When the (10-10) face of β-copper monochloride (6.6 Å thick film) is calculated with MACE-MPA-0 (machine-learned potential), the specific surface energy is 0.0 J/m².